Computed values

PdPtSe2O6 in P-1, triclinic, -2% uniaxial strain parallel to [001]; HSE06; theoretical bandgap: 2.51 eV
NaLiSc2S4 in P3m1, trigonal; sX-LDA; theoretical bandgap: 2.20 eV
Pb2ZrHfO6 in P4mm, tetragonal; HSEsol; theoretical bandgap: 3.13 eV
RaAg2SiS4 in I222, orthorhombic; CAM-B3LYP; theoretical bandgap: 4.80 eV
C4H16Cl6N2Pt in Immm, orthorhombic, -1.6% uniaxial strain parallel to [100]; r2SCAN+D3(BJ); theoretical bandgap: 2.42 eV
Sr3MoO6 in C2/m, monoclinic, pressurized to 20 GPa; PBEsol+U; theoretical bandgap: 2.69 eV
C4H12I4N2 in P-1, at 3 GPa; M06-2X; theoretical bandgap: 4.97 eV
GaB3N2P2 in Pm; HSE06; theoretical bandgap: 0.00 eV
PoCl2 in P4/mmm, tetragonal, initial space group P4/mmm; r²SCAN; theoretical bandgap: 0.00 eV
TaCoGa2 in Cmcm, orthorhombic; vdW-DF2; theoretical bandgap: 0.00 eV
ScHf2Fe9 in R-3m, +4.5% biaxial strain in the (0001) plane; PBEsol+DMFT; theoretical bandgap: 0.00 eV
NaLiTiF6 in P312, trigonal; PBEsol; theoretical bandgap: 4.84 eV
InMoN2 in R-3m, rhombohedral; HSE06; theoretical bandgap: 0.00 eV
Rb2CdGeSe4 in I-4, tetragonal, I-4 ordered phase, 33% dissimilar pairs; r²SCAN; theoretical bandgap: 0.74 eV
Li2SnTe3 in Cm, monoclinic, atomic ordering with Cm symmetry; HSE06; theoretical bandgap: 0.66 eV
Ga5Al3Se7S in P3m1, +4.5% shear strain between [11-20] and [0001]; rev-vdW-DF2; theoretical bandgap: 0.73 eV
CsRbPdSe2 in Imm2, orthorhombic; HSE06; theoretical bandgap: 1.82 eV
Ag2SnSSe2 in Cmc21; r²SCAN; theoretical bandgap: 0.24 eV
LaYSi2O7 in C2, monoclinic, C2 ordered phase, 100% dissimilar pairs; MGGAC; theoretical bandgap: 5.68 eV
RhSn in P213; LDA; theoretical bandgap: 0.00 eV
C18H10I2N2 in P2_1/c, monoclinic; PBEsol+D3(BJ); theoretical bandgap: 2.09 eV
Cd2SiTe4 in I-42m; HSE06; theoretical bandgap: 2.24 eV
TiW4Se10 in P-3m1, trigonal; rev-vdW-DF2; theoretical bandgap: 0.00 eV
MnW3Co8 in P-4m2, tetragonal; HSE06; theoretical bandgap: 0.00 eV